Computed values

compound; space group; system; method; remark; result
argutite (germanium oxide); -; mercury substitutional on germanium, energetically preferred configuration in each charge state; DD-r²SCAN; not checked against measurements; "transition level above valence band (0/-1) 2.37 eV; pressure coefficient of the transition level's height above the valence band (0/-1) 30 meV/GPa; pressure coefficient of the transition level's depth below the conduction band (0/-1) 22 meV/GPa"
ferroelectric LN; R3c, No. 161; iridium substitutional on lithium; r²SCAN with HSE06 band edges; "spin-orbit coupling matters here, and is left out; less sure for a partly filled d or f shell; an unsure finite-size correction; the host's gap is unsure"; "transition level above valence band (+5/+4) 1.48 eV; transition level below conduction band (+5/+4) 3.55 eV"
Al7BN8; Cm; Au on B's site, an ordered alloy; G0W0@r²SCAN + r²SCAN relaxation energies; "spin-orbit coupling matters here, and is left out; less sure for a partly filled d or f shell; a lower state may be missing; the host's gap may be too narrow; not converged with the cell's size; not checked against measurements"; transition level above valence band (0/-1) 1.81 eV
excess Ru atom in non-crystalline GeSe; -; average of the lowest-energy sites of the cells; PBEsol on r²SCAN geometries; "not checked against measurements; a learned potential made the glass; charge or spin leaves the guest in some cells; an electronic state is unsure"; transition level above valence band (0/-1) 0.61 eV